formula; space group; case; theory; remark; result
Al(N(CH₃)₂)2Cl(ads) on aluminum/ruthenium-terminated RuAl(110); -; -; rev-vdW-DF2; -; "zero-point energy change on adsorption 0.04 eV; net Bader charge on the adsorbate 0.01 e; work function change on adsorption (one adsorbate per 1.01 nm²) -0.64 eV; highest harmonic wavenumber of the adsorbate 3022 cm-1"
hafnon (hafnium silicate); -; silicon on the hafnium site complexed with silicon on the hafnium site (Si_Hf–Si_Hf), charge +2, C1 symmetry, local vibrational mode: the 2nd highest of 4 found about its light atoms, in a phonon gap; r2SCAN; "its lab check passed, but had no case like this; further local modes may be missing"; isotope shift of the harmonic wavenumber (³⁰Si in place of ²⁸Si at both of the defect's Si) -5.3 cm-1
reaction HI* → H* + I* on Ir(111) precovered with 2.5 Me-amd per nm²; -; 1.61 nm² cell, Me-amd: N,N'-dimethylacetamidinate; optB88-vdW//rev-vdW-DF2; "the same calculation in rev-vdW-DF2 missed its lab check on clean surfaces' barriers; the saddle is mainly another motion than the bond's breaking"; "activation barrier from the adsorbed reactant 0.24 eV; reverse activation barrier from the separately adsorbed products 1.83 eV"
acidic Si–O hydrolysis (cluster: Si(CH3)(OH)2-OH, model for: low-k SiCOH, etchant: aq. H3O⁺); -; 3 additional explicit water molecules, 1 M etchant, associative mechanism; DLPNO-CCSD(T)/CBS//B3LYP-D4 plus ωB97M-V/SMD solvation; "this method missed its lab check; probably too high, as the hydronium must stay beside the bond"; "Gibbs energy of the reactant complex relative to the separated reactants (25 °C) 26.5 kJ/mol; Gibbs energy of the intermediate relative to the separated reactants (adduct, 25 °C) 81.3 kJ/mol; Gibbs energy of the product complex relative to the separated reactants (25 °C) 30.4 kJ/mol"
the aqueous cleavage of the Sc-N bond of ScF2(H2O)-NHSc(OH)2(H2O) (a cluster model of ScN) by HF2⁻; -; 3 further explicit waters, etchant at 1 mol/L, a path on which the metal first binds the new group; PBE0-D3(BJ)/SMD//B3LYP-D4; "this method missed its lab check; the change with temperature is unreliable; the metal has fewer neighbors than in many solids, so may react far more easily than its film; the metal may hold too few waters; ωB97M-V's barriers on metals are below measured ones; forms with a further bridge, which can be much lower, were left out"; log10 of the Eyring rate per bond in s⁻¹ (80 °C, 1 mol/L of etchant) 7.4
α-cristobalite SiO2(101) with 4.9 single silanols per nm²; -; band of the antisymmetric O-H stretch of hydrogen-bonded OH2 bonded to La (one mode per cell) at the reacting site before the step La-O-H* + HfCl4 → La-O-HfCl3* + HCl (earlier: LaCp3 binds at O-H and loses Cp as CpH, then H2O replaces the grafted group's Cp with OH, releasing CpH (twice)), 1.6 nm² cell; r²SCAN+rVV10; other bonds also changed, which the equation doesn't show; "mean length of the stretching bonds 0.971 Å; Cartesian force constant between the bond's two atoms (along the bond) 45.0 eV/Å²; hydrogen-bond length from H to O 2.07 Å"
amorphous indium zinc oxide with an atomic In:Zn ratio of 1:3; -; "O atom (bonded to 3 In and 1 Zn; 2.88 Å from the defect) at interstitial H (charge -1; as H on metal; nearest metals Zn at 1.6 Å, In at 1.9 Å, Zn at 2.4 Å, Zn at 3.1 Å and Zn at 3.4 Å)"; LAK on r²SCAN geometries; "such values missed their lab check; a learned potential made the glass; usually not the lowest form at this charge"; quadrupole coupling C_Q of ¹⁷O 2.06 MHz
gas-phase ligand-exchange reaction Cu(acac)2 + SiCl4 → Cu(acac)Cl + SiCl3OC(CH3)(CHC(CH3)(O)); -; acac: acetylacetonate; PBE0-D3(BJ)//ωB97X-D3(BJ); not checked against measurements; reaction enthalpy at 298 K 36.5 kJ/mol
zinc selenide; -; gallium dopant on a zinc site (Ga_Zn), 1E20 defects/cc, defect charge +1, free-carrier scattering off; PBEsol (partly with r²SCAN force constants) + T-matrix and Boltzmann transport; "the same calculation in r2SCAN missed its lab check on dopants that give free carriers; the defect's scattering is probably a little low"; "lattice thermal conductivity at 300 K (free paths limited by boundaries to 20 nm) 3.65 W/(m K); lattice thermal conductivity at 300 K (free paths limited by boundaries to 100 nm) 7.34 W/(m K); lattice thermal conductivity at 300 K (free paths limited by boundaries to 1000 nm) 13.0 W/(m K)"
aqueous-phase oxidation of In(OH)2(H2O)-AsH2 (a model cluster for InAs) with H2O2 at the In-As bond; -; stepwise oxidation mechanism, 4 additional explicit waters, etchant concentration 1 mol/L; ωB97M-V/SMD//B3LYP-D4; "this method missed its lab check; the vibrations don't confirm a saddle; includes the metal's uptake of water; the metal may hold too few waters"; Gibbs energy of the third transition state relative to the separated reactants (In-As breaks, 25 °C) -269.6 kJ/mol
monoclinic HfO2; P21/c; Si on Hf's site next to a vacancy of O, on the O site with 3 Hf neighbours at a mean 2.08 Å, net spin 0 μB at charge +2 and 1 μB at charge +1; HISS; "one charge is never the lowest (negative U); the host also self-traps holes; such values missed their lab check"; emission width at 0 K (hole capture at charge +1) 0.52 eV
amorphous Ga2O3; -; "O atom (bonded to 3 Ga; 3.07 Å from the defect) at interstitial H (charge -1; as H on metal; nearest metals Ga at 1.5 Å, Ga at 2.6 Å, Ga at 3.4 Å, Ga at 3.4 Å and Ga at 3.5 Å)"; LAK on r²SCAN geometries; "such values missed their lab check; a learned potential made the glass; usually not the lowest form at this charge"; quadrupole coupling C_Q of ¹⁷O 5.75 MHz
hcp-Ru STGB (11-21)[1-100] with Ga solute; -; 0.84 nm² per solute atom; PBEsol; the same calculation in r2SCAN missed its lab check; segregation energy from a substitutional site in bulk Ru (negative if bound) (most stable site) -0.65 eV
adsorbate-free Cu(110); -; "N atom (in C2H6N; bonded to 2 C, and to 2 Cu of the surface) of the adsorbed product of the step SiMe3(NMe2) → SiMe3* + NMe2*, surface concentration Γ = 0.93 nm⁻²"; RPBE ΔSCF on r²SCAN+rVV10 geometries; "its lab check passed, but had no case like this; the product may have lower forms"; core-level N 1s binding energy (from the Fermi level, calibrated to one measured line) 397.76 eV
interstitial N near the interface of HfO2/SiO2 on Si(001) (model 2); -; 0.3 Å into the amorphous SiO2 from interface 3, the second interface of SiO2 with HfO2, bonded to 1 Hf + 1 O + 1 Si at charge 0, bonded to 1 O + 2 Si at charge -1; HSE06; "one site in one model; its depth differs with its charge"; "net spin moment (charge state -1) 0.00 μB; length of the N atom's shortest bond, to O (charge state -1) 1.439 Å; intrinsic atomic orbital (IAO) charge of the N atom (charge state -1) -0.68 e"
C-type yttrium oxide; -; germanium dopant on an yttrium site complexed with a hafnium dopant on an yttrium site (Ge_Y–Hf_Y), energetically preferred configuration in each charge state; HSE06; not checked against measurements; "relaxation volume (charge -2, Fermi level at the valence band top) 5.1 Å³; relaxation volume (charge -2, Fermi level at the conduction band bottom) -4.1 Å³; slope of the formation energy with tensile biaxial strain in the (001) plane (charge -2, Fermi level at the valence band top, minimum over orientations) -113 meV/%; slope of the formation energy with tensile biaxial strain in the (001) plane (charge -2, Fermi level at the valence band top, maximum over orientations) -4 meV/%; slope of the formation energy with tensile strain under uniaxial stress along [110] (charge -2, Fermi level at the valence band top, minimum over orientations) -56 meV/%; slope of the formation energy with tensile strain under uniaxial stress along [110] (charge -2, Fermi level at the valence band top, maximum over orientations) 48 meV/%"